DFT results

| formula | space group | theory | average distance from the Os site to its 6 nearest neighbors [Å] |
|---|---|---|---|
| OsIrSe4 | P2/m | rVV10 | 2.535 |